Calculated properties

Within DD-RSH-CAM, a substitutional erbium impurity at the titanium site in rutile TiO₂ (remark: this method missed its lab check) is found to have a highest stable charge q of 1 e and a lowest stable charge state of -1 e.
Y on Mo's site in 3R-MoS2 (R3m) was studied in DD-RSH-CAM (remark: this method missed its lab check), where its highest stable charge q equals 0.00 e.